DFT results

- triclinic CuC5N2H5I [P-1, #2], (011) surface, H termination above H and H, from the bulk band edges: HSE06 hybrid DFT E_vac − E_VBM 5.11 eV
- β-Cu2P2O7 [C2/m], (001) surface, ending in half a plane of Cu over 2 O: r2SCAN meta-GGA surface formation energy 0.69 J m⁻²
- chalcopyrite CuAlS2 [I-42d], self-trapped electron: r2SCAN meta-GGA (remark: no self-trapped carrier was found) energy gain of the trapped state over the delocalized state 0.00 eV
- ZnGa2Se4 [P-42m], Se vacancy: DD-RSH-CAM ε(2+/0) − Ev 1.27 eV, Ec − ε(2+/0) 1.33 eV, ε(0/2-) − Ev 2.41 eV, Ec − ε(0/2-) 0.19 eV